Computed values

When EuMn2Sb2 (space group P-3m1) is calculated with r2SCAN+rVV10, the minimum Mn–Sb interatomic distance is 2.71 Å and the minimum Eu–Sb interatomic distance is 3.26 Å.
We ran r²SCAN on La3NRu (space group Pnma) and found that its minimum La–N interatomic distance is 2.56 Å and its minimum La–Ru interatomic distance is 2.77 Å.
We ran r2SCAN+rVV10 on Cl6Hg3Se2U (space group C2/m) and found that its minimum Hg–Se interatomic distance is 2.53 Å and its minimum U–Cl interatomic distance is 2.61 Å.
When KGaSnTe3 (space group Cmcm) is calculated with r2SCAN+rVV10, the minimum Ga–Te interatomic distance is 2.60 Å, the minimum Sn–Te interatomic distance is 3.10 Å and the minimum K–Te interatomic distance is 3.57 Å.
We ran r²SCAN on Ir3NiTi4 (space group I4/mmm) and found that its minimum Ti–Ir interatomic distance is 2.66 Å and its minimum Ti–Ni interatomic distance is 2.66 Å.
When BiGaO4 (space group Cmmm) is calculated with r²SCAN, the minimum Ga–O interatomic distance is 1.97 Å and the minimum Bi–O interatomic distance is 2.07 Å.
We ran r²SCAN on GaGeLa (space group P3m1) and found that its minimum Ga–Ge interatomic distance is 2.53 Å and its minimum La–Ga interatomic distance is 3.10 Å.
We ran r²SCAN on Cu3O12Ru4 (space group Im-3) and found that its minimum Cu–O interatomic distance is 1.88 Å and its minimum Ru–O interatomic distance is 1.97 Å.